Crystal  Space group  Case  experiment  Theory  Result
UO₂F₂(0001) surface  R3̄m  -  -  HSE06, with the vacuum from r²SCAN+rVV10  ionisation energy calculated with HSE06 10.35 eV; EA (HSE06, most stable surface) 5.24 eV
P-Cu₂WS₄(001) surface  -  -  -  HSE06, with the vacuum from r²SCAN+rVV10  ionisation energy calculated with HSE06 6.27 eV; EA (HSE06, most stable surface) 4.17 eV
ScSBr(001) surface  Pmmn  -  -  HSE06, with the vacuum from r²SCAN+rVV10  ionisation energy calculated with HSE06 7.37 eV; EA (HSE06, most stable surface) 4.24 eV
ThPtGe(110) surface  F4̄3m  -  -  HSE06, with the vacuum from r²SCAN+rVV10  ionisation energy calculated with HSE06 3.78 eV; E_vac − E_C (HSE06) 2.84 eV
PICl₄(010) surface  Pbcm  -  -  HSE06, with the vacuum from r²SCAN+rVV10  ionisation energy calculated with HSE06 5.85 eV; EA (HSE06, most stable surface) 2.90 eV
Li₂BaPbS₄(100) surface  I4̄2m  -  -  HSE06, with the vacuum from r²SCAN+rVV10  ionisation energy calculated with HSE06 7.01 eV; E_vac − E_C (HSE06) 4.61 eV
Cu₂HgI₄(110) surface  P4̄2m  -  -  HSE06, with the vacuum from r²SCAN+rVV10  ionisation energy calculated with HSE06 6.03 eV; EA (HSE06, most stable surface) 4.45 eV
CuAlSiSe₄(001) surface  I222  -  -  HSE06, with the vacuum from r²SCAN+rVV10  ionisation energy calculated with HSE06 5.75 eV; EA (HSE06, most stable surface) 3.63 eV
ThTeO₄(100) surface  P2₁/c  -  -  HSE06, with the vacuum from r²SCAN+rVV10  ionisation energy calculated with HSE06 6.26 eV; EA (HSE06, most stable surface) 1.42 eV
IrPTe(001) surface  Pbca  -  -  HSE06, with the vacuum from r²SCAN+rVV10  ionisation energy calculated with HSE06 5.43 eV; EA (HSE06, most stable surface) 3.69 eV
chalcopyrite CuAlS₂(101) surface  I4̄2d  -  -  HSE06, with the vacuum from r²SCAN+rVV10  ionisation energy calculated with HSE06 6.26 eV; EA (HSE06, most stable surface) 3.12 eV
MoSeBr(100) surface  F4̄3m  -  -  HSE06, with the vacuum from r²SCAN+rVV10  ionisation energy calculated with HSE06 5.47 eV; EA (HSE06, most stable surface) 3.69 eV
TlAlF₆(011̄2) surface  R3̄  -  -  HSE06, with the vacuum from r²SCAN+rVV10  ionisation energy calculated with HSE06 11.82 eV; E_vac − E_C (HSE06) 6.44 eV
4H-Ge  P63/mmc  (10-11) surface  Ge (Fd-3m): ionisation energy = 4.8 eV (vacuum-cleaved surface); Ge (diamond structure, Fd-3m): electron affinity = 4 eV (298 K)  HSE06, with the vacuum from r²SCAN+rVV10  ionisation energy calculated with HSE06 4.58 eV; E_vac − E_C (HSE06) 3.97 eV
Pb₂(BO₃)I(0001) surface  P321  -  -  HSE06, with the vacuum from r²SCAN+rVV10  ionisation energy calculated with HSE06 6.86 eV; EA (HSE06, most stable surface) 2.99 eV
TlCl  Pm-3m  (100) surface  -  HSE06, with the vacuum from r²SCAN+rVV10  ionisation energy calculated with HSE06 5.12 eV; EA (HSE06, most stable surface) 2.38 eV